First-principles data

At the DFT (LDA) level, trigonal sodium barium vanadium fluoride (NaBaVF$_{6}$) (No. 149) (remark: without LO-TO splitting) shows an ω$_{max}$(Γ) of 553 1/cm.
At the PET-OMat-S (machine-learned potential) level, Fe5CoPd6 (Immm) shows a frequency of the lowest Γ-point optical mode (negative values denote imaginary frequencies) of 89.57 1/cm.
At the DFT (r2SCAN) level, cubic intermetallic Mn$_{3}$VRh$_{4}$ (No. 229) shows a bulk modulus of 162 GPa.
According to rev-vdW-DF2, rhombohedral Ge$_{3}$Bi$_{2}$Se$_{3}$Te$_{3}$ (No. 160) has a volume per atom of 28.4 Å³/atom.
At the PET-OMat-S (machine-learned potential) level, tetragonal Mn$_{2}$FePt$_{2}$CoAl$_{2}$ (No. 115) (remark: without LO-TO splitting) shows an ω$_{max}$(Γ) of 341 1/cm.
According to DFT (r2SCAN), hexagonal intermetallic Mo$_{3}$Co$_{2}$Ni (No. 187) (on the lattice of Mo3Ru2Ni) has a computed energy band gap of 0.00 eV.
According to DFT (r2SCAN), tetragonal strontium scandium oxide (Sr$_{2}$Sc$_{2}$O$_{5}$) (No. 123) (-3% uniaxial strain along [100], other dimensions held) has an E(ε) − E(0) of 7.739 meV/atom and a tension-positive uniaxial stress of -5.276 GPa.
At the LDA (VWN) level, Ni6CoSi7 (P4/mmm) shows a D(E) averaged from about 0.4 eV below to about 0.4 eV above E$_{F}$ of 0.391 states/eV per atom.